Within MS-B86bl, Ge3SiC in Cm (remark: doubtful: it includes the strain energy of another functional's geometry) is found to have a formation energy of 0.4 eV per atom.